Simulation summary

| crystal | space group | theory | remark | result |
|---|---|---|---|---|
| Co6Pt2SiGe3 | P3m1, trigonal | PET-OMat-S (machine-learned potential) | - | softest optical mode frequency at q = 0 (negative if unstable) 44.02 cm-1 |
| Fe3B | I-42m, tetragonal | DFT (r2SCAN) | doubtful | average volume per atom 9.8 Å³/atom |
| TiTa2NbS8 | P2/m | rVV10 | without LO-TO splitting | highest phonon wavenumber at q = 0 (without LO–TO splitting) 381 cm-1 |
| AgC4As3 | Ima2 | r²SCAN+rVV10 | - | reflectance (589 nm) 41.25 %; real refractive index (589 nm) 3.039; k at 589 nm 2.092; real refractive index (193 nm) 1.608; k at 193 nm 1.556 |